Calculated properties

crystal  system  functional  remark  (+1/0) thermodynamic transition level above the valence band edge [eV]
Hf2Si2N2O5 glass  Li at an interstitial site, mean across sites  DFT (r2SCAN)  the same calculation in HSE06 failed its lab check in oxides; a learned potential made the glass  2.90